DFT results

formula  system  functional  remark  shortest Si–N bond [Å]  longest Si–N bond length [Å]  Si(surface)-N(adsorbate) bond distance [Å]
bare (0001) β-Si3N4  surface Si atom (bonded to 3 N, and to N of the adsorbate; 0.1 Å below the adsorbate-free surface's top heavy atom) beside the adsorbed product of the step SiMe3(NMe2) → SiMe3* + NMe2*, 0.67 nm⁻² coverage  r2SCAN+rVV10  the surface is metastable, as it has a lower form; the product may have lower forms  1.74  1.80  1.70